DFT results

Q: What does DFT-LDA give for a neutral missing Ga atom (v_Ga) (site 2 of 4) in Ga4Se3S (space group Pmc21) (32-atom host supercell) (remark: doubtful: the moment doesn't fit the electron count, so bands are partly filled on this k-mesh)?
A: The net spin moment of the cell is 0.595 μB and the largest spin moment on one atom is 0.194 μB.